Calculations on non-crystalline Ti30Si45N25 (melt-quenched, static structure) with LDA + Kubo-Greenwood on PBEsol geometries (remark: the same calculation in r2SCAN missed its lab check on glasses; glasses richer in Si come out far too low; quenched so fast that a real film may be bonded otherwise; a learned potential made the glass) yield a residual resistivity of 209 μΩ cm.
With rev-vdW-DF2, we obtain for the band of the bend of OH bonded to Hf and Si (mixed with the O-C stretch of CH3 bonded to O; one mode per cell) at the reacting site after the step O-Hf(OMe)3* + H2S → O-Hf(OMe)2(SH)* + MeOH (earlier: Hf(OMe)4 monomer binds at O-H and loses OMe as MeOH) on low-cristobalite SiO2(101) (single-silanol coverage: 4.9 nm⁻²) (computational cell 1.6 nm² in area) (remark: not checked against measurements; the product may have lower forms) an infrared intensity (per cell, field normal to the surface) of 160 km/mol.
Calculations on the reaction Ge-Se + H2S → Ge-SH + H-Se of one molecule with one Ge-Se bond in glassy GeSe2 (at the saddle point for breaking a typical 2.39 Å bond between the Ge under attack (4 Se neighbors) and the leaving Se (2 Ge neighbors, bond angle 80°)) with r²SCAN+rVV10 (remark: a learned potential made the glass) yield a Bader charge of the attacked Ge of 1.04 e, a Bader charge of the leaving Se of -0.63 e, a Bader charge of the molecule's S of -0.13 e and a Bader charge of the transferred H of 0.14 e.
Calculations on the gas-phase dissociation BMe(NMe2)2 → BMe(NMe2) + NMe2 with CCSD(T)//ωB97X-D3(BJ) (remark: not checked against measurements) yield a bond dissociation energy at 0 K of 4.68 eV.